formula & symmetry & system & measured & method & remark & result \\
\hline
tetragonal Al$_{2}$MgZn$_{2}$ (100) & #139 & 5.8 Å thin film & - & hybrid DFT (HSE06) & - & work function Φ 4.1 eV \\
SrRhCoAs2 & I-4m2 & (100) surface, 3.9 Å film & - & DFT (r2SCAN) & - & average DOS within approximately ±0.2 eV of the Fermi level 0.607 states/eV per atom; spin polarisation of the electronic states near the Fermi level -23.20 %; maximum spin magnetic moment on a single atom 1.419 μB \\
monoclinic Ni$_{2}$PdSn$_{4}$ (001) & #12 & 15.2 Å thin film & - & DFT (LDA) & - & average DOS within approximately ±0.2 eV of the Fermi level 0.584 states/eV per atom \\
trigonal Li$_{2}$N$_{2}$U (11-20) & #164 & 3.4 Å thin film & - & PBEsol+D4 & - & total magnetic moment per atom 0.4 μB/atom \\
tetragonal Au$_{3}$Ca$_{2}$Sr (110) & #123 & 10.3 Å thin film & - & HISS & - & calculated energy gap 0.0 eV \\
orthorhombic Au$_{3}$La$_{3}$Pd$_{2}$ & #63 & - & - & PET-OMAD-S (machine-learned potential) & without LO-TO splitting & highest-frequency Γ mode without LO–TO splitting 147 cm⁻¹ \\
tetragonal ordered Ta$_{0.2}$Nb$_{0.8}$Mn (101) & #123 & 5.9 Å thin film & - & r2SCAN+SOC & doubtful: it includes the strain energy of another functional's geometry & surface energy σ 3.4 J m⁻² \\
monoclinic Bi$_{2}$Cl$_{2}$MgMnS$_{4}$ (010) & #12 & 7.7 Å thin film & - & DFT (PBEsol) & not the ground state & total magnetic moment per atom 0.5 μB/atom \\
tetragonal Cu$_{2}$S$_{4}$SnZn & #82 & Zr-for-Cu substitution (site 1 of 2), 1 in every 8 substituted & - & hybrid DFT (HSE06) & doubtful: it includes the strain energy of another functional's geometry & ΔE$_{sub}$ 0.8 eV \\
tetragonal Ir$_{5}$Nb$_{4}$Zn (101) & #123 & 8.5 Å thin film & - & vdW-DF3-opt1 & doubtful: it includes the strain energy of another functional's geometry & surface energy σ 3.0 J m⁻² \\
tetragonal SSn (100) & #87 & 11.1 Å thin film & bulk SSn (orthorhombic, Pnma): smallest direct gap 1.3 eV (bulk) & DFT (r2SCAN) & - & calculated smallest valence-to-conduction band gap at the same k-point 1.779 eV \\
Pt2CuIn & I4/mmm & - & - & DFT (r2SCAN) & - & average DOS within approximately ±0.4 eV of the Fermi level 0.280 states/eV per atom \\
monoclinic AcLaSeTe$_{3}$Tl$_{2}$ & #6 & - & - & DFT (PBEsol) & - & bulk elastic modulus 30 GPa \\
monoclinic Al$_{2}$N$_{6}$Sc$_{3}$Y & #6 & - & - & DFT (PBEsol) & - & formation energy from the elements -1.6 eV atom⁻¹ \\
rhombohedral CdSe$_{4}$Sn$_{3}$ (10-10) & #166 & 4.8 Å thin film & - & HISS & doubtful: the cells may differ in a second way, such as a distortion that only some of them made, so their differences needn't come from the stated change & calculated smallest valence-to-conduction band gap at the same k-point 0.893 eV \\
cubic Li$_{2}$O & #225 & Re-for-Li substitution, 1 in every 32 substituted & - & MACE-MPA-0+D3(BJ) (machine-learned potential) & - & ΔE$_{sub}$ 7.2 eV \\
tetragonal Rh$_{8}$V (110) & #139 & 11.3 Å thin film & - & HSEsol & doubtful: it includes the strain energy of another functional's geometry & surface energy σ 2.7 J m⁻² \\
cubic AlCo$_{2}$Ru (110) & #225 & 4.1 Å thin film & - & DFT (r2SCAN) & doubtful & work function Φ 4.7 eV \\
trigonal La$_{2}$Pd$_{6}$Zn (0001) & #164 & 11.7 Å thin film & - & DFT (r2SCAN) & - & avg. NN distance r$_{NN}$ 2.617 Å; film thickness t from the outermost nuclear positions 9.544 Å; smallest interatomic separation 2.500 Å \\
monoclinic ordered CaMg$_{0.5}$Hg$_{1.5}$O$_{3}$ & #12 & - & - & TASK & - & calculated energy gap 3.3 eV \\
tetragonal FeMnNi$_{12}$Pt$_{2}$ & #123 & neutral Ni antisite on the Pt site (site 2 of 2), 32-site supercell & - & SOGGA11 & doubtful: the average over energy may be far from the value at the Fermi level itself, and can even change the other way & spin polarisation of the electronic states near the Fermi level -32.11 % \\
VTe2 & P-3m1 & Ti substituting for V, 1 in 9 & - & DFT (r2SCAN) & doubtful: it includes the strain energy of another functional's geometry & ΔE$_{sub}$ -1.3 eV \\
orthorhombic Fe$_{4}$PtRe$_{3}$ & #42 & - & - & hybrid DFT (HSE06) & doubtful: it includes the strain energy of another functional's geometry & formation energy from the elements 0.8 eV atom⁻¹ \\
orthorhombic BiCu$_{3}$Se$_{4}$ & #31 & - & - & DFT (PBEsol) & - & bulk elastic modulus 67 GPa \\
tetragonal AuGe$_{4}$Pt$_{3}$Sr$_{2}$ & #115 & neutral Pt vacancy defect (5-fold site), 30-atom host supercell, chemical potentials taken from the elemental phases & - & PET-OMAD-S (machine-learned potential) & - & E$_{form}$ 2.2 eV \\
VMo4Ge3 & I4/mcm & (101) surface, 8.7 Å film & - & hybrid DFT (HSE06) & - & calculated energy gap 0.0 eV \\
hexagonal Co$_{3}$La$_{2}$Ru (10-10) & #194 & 8.9 Å thin film & - & DFT (r2SCAN) & doubtful & surface energy σ 0.5 J m⁻² \\
rhombohedral ordered In$_{0.25}$Al$_{0.75}$As$_{0.375}$Sb$_{0.625}$ & #160 & Si-for-Sb substitution (site 5 of 5), 1 in every 15 substituted & - & optB88-vdW & doubtful: it includes the strain energy of another functional's geometry & ΔE$_{sub}$ 1.0 eV \\
rhombohedral CY$_{3}$ (11-20) & #166 & 5.3 Å thin film & - & optB88-vdW & doubtful: it includes the strain energy of another functional's geometry & surface energy σ 1.3 J m⁻² \\
trigonal MoNNb (11-20) & #156 & 7.7 Å thin film & - & WC & doubtful: it includes the strain energy of another functional's geometry & surface energy σ 2.7 J m⁻² \\
monoclinic Ge$_{2}$Si$_{3}$Sn$_{2}$ & #8 & B-for-Si substitution (site 4 of 6), 1 in every 18 substituted & - & DFT (PBEsol) & doubtful: it relaxed to a cell whose proportions differ from the given one's by over 8% & ΔE$_{sub}$ 1.1 eV \\
tetragonal ordered AgCl$_{0.5}$I$_{0.5}$ & #122 & - & - & optPBE-vdW & - & average electron effective mass 0.22 m₀ \\